Computed values

With DFT (r2SCAN), we obtain for a neutral missing Ti atom (VTi) (6-fold site) in Ti₃PtC₂ (space group P6₃/mmc) (simulation box of 48 atoms) a mean outward relaxation of the nearest neighbours around the defect of 0.094 Å and a largest atomic shift in the host crystal of 0.096 Å.
Calculations on the (110) surface of Ta₃Nb₄Rh (space group P4/mmm) (4.6 Å thick) with DFT (r2SCAN) (remark: doubtful) yield a DOS near EF (about ±0.2 eV) of 1.307 states/eV per atom.
Calculations on a neutral missing Au atom (VAu) (next to 6 Au and 6 Pt) in Pt₄Au₅ (space group I4/mmm) (supercell of 27 atoms, under platinum-rich conditions) with PET-OMat-S (machine-learned potential) yield a formation energy of 1.0 eV.
Calculations on neutral Pd on the In site (PdIn) in PdCu₂In (space group P4/mmm) (32-site supercell, all Δμ = 0 relative to the elemental phases) with hybrid DFT (HSE06) (remark: doubtful: it includes the strain energy of another functional's geometry) yield a formation energy of -0.1 eV.
Calculations on ordered GaP₀.₅As₀.₅ (space group Pca2₁) with GLLB-SC yield a computed min. direct gap of 0.338 eV. As measured, GaP0.5As0.5 (alloy, F-43m) has a smallest direct gap of 2.04 eV (polycrystal, 1e+17 carriers per cm³, 300 K, electroreflectance).
Calculations on Ca2Al3 (space group Fdd2) with DFT (r2SCAN) yield a DOS near EF (about ±0.2 eV) of 0.458 states/eV per atom.
Calculations on ordered Hf₀.₂₅Zr₁.₇₅S (space group P3̄m1) (mid pair) with DFT (LDA) yield a DOS near EF (about ±0.4 eV) of 0.589 states/eV per atom.
With rVV10, we obtain for orthorhombic CuGeO₃ (remark: not the ground state) a largest local magnetic moment (spin contribution) of 0.646 μB.
Calculations on Cl substituting for Te (next to 4 Te and 2 Zr) in ZrTe5 (space group Cmcm) (1 in 30) with HSE06+D3(BJ) yield a computed ε(lowest unoccupied) − ε(highest occupied) of 0.000 eV.
Calculations on a (101) film of CaCoSb2 (about 8 Å thick (on the ordered crystal's own axes), with Sn for the outermost Sb) with TASK yield a workfunction of 3.6 eV.
Calculations on Ti-site Ir (IrTi) in LN-type ZnTiO₃ (substitution level 1/8) with vdW-DF2 yield a cell spin magnetic moment of 1 μB.
Calculations on Rb₃LuF₆ (space group C2/m) with HISS yield a computed E_gap of 8.9 eV.